r2SCAN+D3(BJ)-ATM gives As1 B2 Ba1 Bi1 O7 (space group R3, no. 146) (remark: doubtful: the cell and its end members may not have kept one structure) a mixing energy relative to BaAs₂B₂O₇ and BaBi₂B₂O₇ in the R32 structure of -5.319 meV per atom.